Calculated properties

Compound, Space group, Functional, Remark, Formation energy per atom [eV/atom]
ordered W₀.₅Mo₀.₅O₂, No. 187, PBE, doubtful: it includes the strain energy of another functional's geometry, -1.90
ordered Ca₀.₅Sr₀.₅TiO₃, No. 225, MACE-MPA-0 (machine-learned potential), -, -3.26
Hg2BeS2Se, I-4m2, rSCAN, doubtful: it includes the strain energy of another functional's geometry, -0.49
niobium phosphide (NbP), No. 194, MACE-MPA-0 (machine-learned potential), -, -0.78
tin oxide (Sn₆O), No. 163, PBEsol, -, -0.22
Ga2AlN2Sb, P3m1, LDA, -, -0.59
IrCo3, R-3m, SevenNet-0 (machine-learned potential), -, 0.06
lead hafnium niobium oxide (Pb₃HfNb₂O₉), No. 65, PBE, -, -2.15
Ge2InGaSe5, P3m1, r2SCAN, doubtful: it includes the strain energy of another functional's geometry, -0.38
cubic Laves phase Al₂Sr, -, PW91, doubtful: it includes the strain energy of another functional's geometry, -0.29
magnesium zinc sulfide (MgZn₅S₆), No. 146, PBEsol, -, -0.91
hafnium gallium nitride (Hf₄GaN₃), No. 194, LAK, doubtful: it includes the strain energy of another functional's geometry, -1.47